Computed values

formula, symmetry, method, absorption of a small sphere in water (400 to 700 nm) [μm²/μm³], absorption of a small sphere in water (700 to 1350 nm) [μm²/μm³]
RhSiZr2, Pmc2_1, DFT-r2SCAN, 14, 4.0
AuBiCu, P-3m1, r²SCAN+rVV10, 15, 3.0
Pt3Rh2Ru4, C2/m, DFT-r2SCAN, 6.1, 1.5
AuNZr2, Cmcm, DFT-r2SCAN, 18, 4.3